Simulation summary

formula  space group  system  functional  remark  electric dipole moment of one repeat length of step (positive for work function change ΔΦ < 0) [D]
Pt (platinum)  Fm-3m  open [11-2] step on the (111) surface, no reconstruction, monolayer-high, from the (243) vicinal surface with 8.3 Å wide terraces  PBEsol  such dipoles came out smaller than the few measured ones  0.223
Co  P63/mmc  step along [-12-10] on the (10-10) surface, unreconstructed, terrace ending in a close pair of planes, one layer high, from the vicinal (40-41) surface with terraces 15.8 Å wide, second lowest-energy edge termination in PBEsol, whose least coordinated atom is Co with 6 neighbours  RPBE on rescaled PBEsol geometries  such dipoles came out smaller than the few measured ones  0.215